Calculated properties

- Sc2Cu (Cmcm): r²SCAN field gradient Vzz (Cu) -1.74 ×10²¹ V/m², field gradient's asymmetry (Cu) 0.08, quadrupole coupling size (Cu) 9.24 MHz, highest NQR line (Cu) 4.62 MHz
- lanthanum manganese copper phosphide (La2Mn3Cu9P7) (P-6): r²SCAN mean Bader charge (La) 1.58 e, mean Bader charge (Mn) 0.99 e, mean Bader charge (Cu) 0.18 e, mean Bader charge (P) -1.10 e
- Cr-Fe-Ir compound CrFe5Ir6 (Immm): r²SCAN states at the Fermi level 0.43 per eV per atom
- C7H7LaN2O8 (P-1): r²SCAN+rVV10 electron mass within layers 9.3 m_e, electron density of states mass 7.0 m_e, effective density of conduction states at 300 K 4.7e+20 per cm³, distance to the next conduction band 0.10 eV, hole mass 30 m_e, hole mass within layers 28 m_e
- Sc-Ti-Pt compound Sc5TiPt6 (Immm): r²SCAN wavelength (dip in reflectance) 450 nm, reflectance (dip in reflectance) 20 %
- CaPd2Sb (R-3m): r²SCAN field gradient Vzz (Ca) -2.77 ×10²¹ V/m², field gradient's asymmetry (Ca) 0.00, quadrupole coupling size (Ca) 2.73 MHz, highest NQR line (Ca) 0.585 MHz, field gradient Vzz (Pd) 9.11 ×10²¹ V/m², field gradient's asymmetry (Pd) 0.00
- Ca-Zn-In compound Ca2ZnIn8 (P4/mmm): r²SCAN plasma frequency 5.73 eV, rms Fermi velocity 8.77 ×10⁵ m/s, resistivity times mean free path 14.0 ×10⁻¹⁶ Ω m², lowest plasma frequency 5.41 eV, highest plasma frequency 5.88 eV, resistivity times mean free path along best axis 13.8 ×10⁻¹⁶ Ω m²
- B1 Cl1 Eu1 F4 (Pmn2_1): r²SCAN volume 14 Å³/atom